Q: What does DFT (r2SCAN) give for Cu impurity at the Σ5 (210)[001] symmetric tilt grain boundary in face-centered cubic Al (Al-site substitution, d = 2.9 Å from the GB plane, GB area per solute 0.89 nm²) (remark: this method missed its lab check)?
A: The segregation energy from a substitutional site in bulk Al (negative if bound) is 0.01 eV.